Al6GaBP8 (space group P-42m), neutral missing Al atom (site 2 of 3), calculated in a cell of 32 atoms by GGA-PBE -> average outward displacement of the defect's nearest neighbors -0.149 Å, largest atomic shift in the host crystal 0.150 Å
ordered Sn0.25Si0.25Ge0.5 (space group R3m), neutral Sn-on-Si antisite defect (site 2 of 2), calculated in a cell of 32 atoms by GGA-PBEsol -> average outward displacement of the defect's nearest neighbors 0.146 Å, largest atomic shift in the host crystal 0.150 Å
ordered Mo0.25W0.75S2 (space group Imm2), neutral missing S atom (site 3 of 4), calculated in a cell of 24 atoms by PBE+D3(BJ) -> average outward displacement of the defect's nearest neighbors -0.031 Å, largest atomic shift in the host crystal 0.041 Å
wurtzite zinc monoselenide, neutral Zn-on-Se antisite defect, calculated in a cell of 36 atoms by GGA-PBE -> average outward displacement of the defect's nearest neighbors 0.059 Å, largest atomic shift in the host crystal 0.119 Å
Hf2TiNb3N6 (hafnium titanium niobium nitride) (space group P3m1), neutral missing N atom (site 3 of 6), calculated in a cell of 48 atoms by r²SCAN -> average outward displacement of the defect's nearest neighbors -0.003 Å, largest atomic shift in the host crystal 0.061 Å
Ba3SrMo4O16 (barium strontium molybdenum oxide) (space group P1), neutral missing O atom (site 7 of 16), calculated in a cell of 24 atoms by GGA-PBEsol -> average outward displacement of the defect's nearest neighbors 0.103 Å, largest atomic shift in the host crystal 0.295 Å
Al3PAsSb (space group P3m1), neutral As-on-P antisite defect, calculated in a cell of 24 atoms by r²SCAN -> average outward displacement of the defect's nearest neighbors 0.054 Å, largest atomic shift in the host crystal 0.062 Å
1T-PtSe2 (space group P-3m1), neutral Se-on-Pt antisite, 27-atom cell by PBE+D3(BJ) -> average outward displacement of the defect's nearest neighbors 0.137 Å, largest atomic shift in the host crystal 0.138 Å
Ga2AlN3 (gallium aluminum nitride) (space group P3m1), neutral Al-on-Ga antisite defect (site 3 of 4), calculated in a cell of 36 atoms by GGA-PBE -> average outward displacement of the defect's nearest neighbors -0.054 Å, largest atomic shift in the host crystal 0.061 Å
Hf8C5 (space group R-3m), neutral C vacancy (site 3 of 3), 26-atom cell by r²SCAN -> average outward displacement of the defect's nearest neighbors 0.057 Å, largest atomic shift in the host crystal 0.061 Å
NaCrN2 (space group I-42d), neutral Na vacancy, 32-atom cell by GGA-PBE -> average outward displacement of the defect's nearest neighbors 0.065 Å, largest atomic shift in the host crystal 0.342 Å
intermetallic RuCuAl4 (space group R-3m), neutral missing Cu atom, calculated in a cell of 24 atoms by GGA-PBE -> average outward displacement of the defect's nearest neighbors -0.013 Å, largest atomic shift in the host crystal 0.018 Å
yttrium hafnate (Y2Hf2O7) (space group C2/m), neutral missing O atom (4-fold site), calculated in a cell of 33 atoms by GGA-PBEsol -> average outward displacement of the defect's nearest neighbors 0.019 Å, largest atomic shift in the host crystal 0.152 Å
ordered Mg0.5Zn0.5O (space group P3m1), neutral Zn-on-Mg antisite defect (site 2 of 2), calculated in a cell of 32 atoms by GGA-PBE -> average outward displacement of the defect's nearest neighbors 0.022 Å, largest atomic shift in the host crystal 0.023 Å
GeSb2Se2Te2 (space group R-3m), neutral Se-on-Te antisite defect, calculated in a cell of 28 atoms by r²SCAN (remark: doubtful: the cells may differ in a second way, such as a distortion that only some of them made, so their differences needn't come from the stated change) -> average outward displacement of the defect's nearest neighbors 0.079 Å, largest atomic shift in the host crystal 0.212 Å
intermetallic NbWAl6 (space group P4/mmm), neutral missing Nb atom, calculated in a cell of 32 atoms by r²SCAN -> average outward displacement of the defect's nearest neighbors -0.049 Å, largest atomic shift in the host crystal 0.135 Å